Task: estimate the r2SCAN+D3(BJ) result for CdAsSe3 in R-3.
Answer: calculated band gap 1.35 eV

Q: What does PBE give for TeO₃ (112̄0) in R3̄c, #167 (film 12.6 angstroms in thickness)?
A: The electron affinity is 8.41 eV.

Task: estimate the PET-OMat-S (machine-learned potential) result for Ti₃CrMo₂N₆ in P6̄, #174.
Answer: bulk modulus 258 GPa

Q: What does rev-vdW-DF2 give for BiSb₃Te₆ in Cm, #8 (remark: doubtful)?
A: The density of states within about 0.2 eV of the Fermi level is 0.057 states/eV per atom.

Task: estimate the PBE result for PtCoOSe (112̄0) in R3m, #160 (film 6.1 angstroms in thickness) (remark: doubtful: it includes the strain energy of another functional's geometry).
Answer: surface energy 0.70 J/m2

Q: What does HSE06@PBE give for thortveitite-type Mg₂As₂O₇ (110) (film 10.2 angstroms in thickness) (remark: doubtful: the cells may differ in a second way, such as a distortion that only some of them made, so their differences needn't come from the stated change)?
A: The calculated band gap is 5.47 eV.

Q: What does PET-OMAD-S (machine-learned potential) give for GaSbP6 in R3m?
A: The shear modulus (Hill average) is 33.02 GPa, the Young's modulus (Hill average) is 82.07 GPa, the elastic constant C11 is 133.2 GPa, the elastic constant C12 is 41.46 GPa, the elastic constant C13 is 34.59 GPa and the elastic constant C33 is 50.12 GPa.

Q: What does PBE+D3(BJ) give for a neutral Se antisite on the S site (SeS) (site 1 of 3) in ordered NbS₁.₅Se₀.₅ in P3m1, #156 (24-atom supercell, elemental reference states)?
A: The formation energy is 0.44 eV.